When K3Cs2FrBr6 in C2/m, no. 12 is calculated with DFT-PBEsol, the K_0 is 14 GPa.
When PbIn2CaBr6 in R3, no. 146 is calculated with SevenNet-0 (machine-learned potential), the softest optical mode frequency at q = 0 (negative if unstable) is 25.35 cm⁻¹.
We ran r2SCAN+D3(BJ) on Sb4S3SeTe2 in R3m (remark: doubtful: the gap is so narrow that the bands may be inverted) and found that its conduction-band effective mass is 0.68 m0.
When tetragonal IrV (ε_biax = +0.5% in the (100) plane) is calculated with DFT-r2SCAN, the average DOS within approximately ±0.2 eV of the Fermi level is 1.043 states/eV per atom, the Fermi-surface average of v_F is 4.564 10⁵ m/s, the ΔE vs. the undeformed cell is 1.317 meV per atom and the ⟨σ_∥⟩ (tension positive) is 2.920 GPa.
When TlO3Cl in R3m, no. 160 is calculated with DFT-r2SCAN, the ⟨ε_∞⟩ is 3.225, the direction-averaged n(0) is 1.796 and the n_e − n_o is -0.132.
When Na2LiNb3O6 in Cm is calculated with DFT-r2SCAN, the D_calc is 5.568 g/cc, the average nearest-neighbor distance is 2.152 Å, the lattice constant a is 5.086 Å, the lattice parameter b is 8.809 Å, the unit-cell parameter c is 5.939 Å and the β (conventional cell) is 106.6 degrees.
When SeF6 in Im-3m (at 8 GPa) is calculated with HSE06+D3, the calculated VBM–CBM gap is 7.05 eV.
When TlKCs2F4 in Cm, no. 8 is calculated with r2SCAN+D3(BJ)-ATM, the conduction-band effective mass is 0.81 m0.
We ran DFT-PBEsol on PbRhTiLi in F-43m, no. 216 and found that its K_0 is 129 GPa.
When Ga8Sb7P in F-43m is calculated with DFT-r2SCAN, the mean atomic volume is 27.7 Å^3/atom.
When KRbLi2ZrTe4 in P2 is calculated with SevenNet-l3i5 (machine-learned potential), the softest optical mode frequency at q = 0 (negative if unstable) is 30.06 cm⁻¹.
Measurements on Ni2Si (Pnma) find a band gap of 0 eV (metallic, no gap). We ran DFT-HSE06 on θ-Ni2Si and found that its calculated VBM–CBM gap is 0.00 eV.